1. hcp-Ru(0001) with post-deposition-annealed Cl, 4.0 atoms/nm² placed at random, 2 structures sampled and averaged, surface repeat unit of 101 Å²: LAK + Boltzmann transport (remark: the same calculation in r2SCAN missed its lab check; the samples are probably one ordered structure) 1 − p, with p the Fuchs specularity parameter (0 for specular reflection) 0.414, one surface's contribution to (ρ − ρ0)d in a thick film 2.97 μΩ cm nm